Calculated properties

[r2SCAN meta-GGA] Ge-doped AlP (F-43m, 3.8×10²⁰ cm⁻³, 1.56% of P sites substituted), periodically repeated neutral impurity with 3m point symmetry, at the pure host's r2SCAN lattice constants (remark: not checked against measurements; another form is close in energy, and other methods may prefer it): average linear lattice strain if the cell were allowed to relax = 0.095 %, lattice strain Δa/a0 normalised by the number of dopant atoms per unit volume = 2.49 Å3, computed shift in band-gap energy when only the dopants' lattice strain is included = 0.005 eV
[r2SCAN+rVV10] Si(110), with one H on each top Si atom, etch step (*Si)(*SiH)2Si• + F2(g) → (*Si)(*SiH)2SiF + F(g) (the dangling bond taking F from F2), 1.25 nm² cell (remark: this method missed its lab check on barriers; no saddle was found; other bonds change too; semilocal DFT tends to lower or remove radicals' barriers): ΔE_overall (maximum of later-state minus earlier-state energy, incl. desorption) = 3.67 eV
[DFT (PBEsol)] α-cristobalite SiO2(101) slab bearing 4.9 single silanols (≡Si-OH) per square nanometer of surface, band of the umbrella of CH3 bonded to N (mixed with the antisymmetric deformation of CH3 bonded to N; 7 modes per cell) at the reacting site after the step Mg-O-H* + Hf(NMe2)4 → Mg-O-Hf(NMe2)3* + HNMe2 (earlier: MgCp2 binds at O-H and loses Cp as CpH, then H2O replaces the grafted group's Cp with OH, releasing CpH), 1.6 nm² surface cell (remark: such values missed their lab check in r2SCAN+rVV10; the product may have lower forms): ω_harm (intensity-weighted mean) = 1389 cm^-1
[rev-vdW-DF2] Ru(EtCp)2 adsorbed on Al-terminated RuAl(100) precovered with 6.2 CH3 per nm², supercell area of 1.61 nm²: minimum bond length from adsorbed-species carbon to surface aluminum = 2.50 angstrom, maximum C-C bond length within the adsorbate = 1.53 angstrom, maximum Ru–C bond distance in the adsorbate = 2.21 angstrom
[r2SCAN meta-GGA] wurtzite GaN in P63mc, Cd on Ga's site next to O on N's site, charge 0 (remark: such values missed their lab check): N 1s BE(defective) − BE(pristine), initial state only, 2-atom mean for the lower-valued of 2 kinds of site at 2.7 Å from the defect centre = -0.55 eV, N 1s BE shift vs. defect-free bulk in the initial-state approximation (single atom 2.7 Å from the defect centre, higher-valued of 2 environments at this distance) = -0.47 eV, defect-induced change in the 1s binding energy of one nitrogen atom 3.0 Å from the center of the defect (initial-state model, relative to the perfect crystal) = 0.20 eV, ΔEB(N 1s) relative to the perfect crystal (initial state, mean of 2 atoms 3.3 Å from the defect centre) = 0.18 eV, ΔEB(N 1s) relative to the perfect crystal (initial state, mean of 2 atoms 3.7 Å from the defect centre) = 0.15 eV, ΔEB(N 1s) relative to the perfect crystal (initial state, mean of 2 atoms 4.0 Å from the defect centre) = 0.11 eV
[LAK on r2SCAN geometries] amorphous oxide of In and Ga in the atomic ratio 2:1, O atom (bonded to 2 In and 1 Ga; 2.39 Å from the defect) at interstitial H (charge -1; as a hydroxyl; nearest metals Ga at 2.4 Å, In at 2.6 Å, Ga at 2.8 Å, In at 3.0 Å and In at 3.1 Å) (remark: such values missed their lab check; a learned potential made the glass; metals trap two of the electrons, and in HSE06 such forms are almost never as stable as charge +1): ¹⁷O quadrupolar coupling constant C_Q = 4.89 MHz
[harmonic transition-state theory on optB88-vdW//rev-vdW-DF2] surface reaction MoOCl4_ad → MoOCl3_ad + Cl_ad on Si-terminated Mo3Si(110) in the presence of 5.2 coadsorbed I per nm², supercell area of 1.35 nm² (remark: the same calculation in rev-vdW-DF2 missed its lab check on clean surfaces' barriers; any barrier to entering the layer is left out; only an estimate, as no saddle converged; may be too fast, as any rise to the separated fragments isn't counted): log10 of the unblocked reaction probability per gas-surface encounter at 300 °C (no blocking by the layer) = 0.0
[r2SCAN on r2SCAN+rVV10 geometries] amorphous Si2N2O with 1.7 NH2, 3.4 OH and 3.4 NH per nm², O atom (bonded to C, and to Si of the surface; accepting an H bond from O) of intact adsorbed butanal, coverage 0.85 per nm² (remark: one small patch, and a learned potential made the glass; the surface is metastable, as it has a lower form): O Bader charge (ground state) = -1.36 e, net Bader charge of the core-ionized oxygen atom, core-hole charge included = -0.79 e, increase in the adsorbate's Bader electron population with the core hole (an overestimate of the charge transfer) = 0.27
[optB88-vdW//rev-vdW-DF2] dissociation of adsorbed SiN(CH3)2 into adsorbed N(CH3)2 and adsorbed Si on the Si/Ti-terminated (0001) surface of Ti5Si3 (remark: the same calculation in rev-vdW-DF2 missed its lab check; the program warned about an electronic state): activation barrier relative to the adsorbed reactant = 0.99 eV
[r2SCAN+rVV10 on rev-vdW-DF2 geometries] bare tetragonal SrTiO3(001), TiO2-ended, ordered monolayer of the amine C12H27N (R-NH2 → RNH2*, R = dodecyl), packing density 3.3 molecules/nm², 1 per supercell (remark: this kind of calculation missed its lab check; such changes were mostly too negative): surface-dipole contribution to the work function change on coating (vacuum-level step, no band bending) = -2.25 eV
[harmonic transition-state theory on RPBE//rev-vdW-DF2] the reaction MoO2Br2* → MoOBr2* + O* on Mo(321) precovered with 12.6 NH per nm², 1.11 nm² cell (remark: the barrier may be far too high, as the top wasn't joined to the reactant; no saddle, as the path falls straight to the products; may be too fast, as any rise to the separated fragments isn't counted): log10 of the unblocked reaction probability per gas-surface encounter at 300 °C (no blocking by the layer) = 0.0
[r2SCAN+rVV10] a 3-atom Ti cluster on β-Si3N4(10-10) with 4.5 NH2 and 4.5 NH per nm² (remark: this method missed its lab check; reactions weren't searched for, so a lower one may exist): ΔE (surface-bond-breaking vs lowest-energy intact configuration) = -1.91 eV